First-principles data

[r²SCAN] Au1 Cu1 In6 La6 Pt4 in P-62m, no. 189: E_f = -1.0 eV atom⁻¹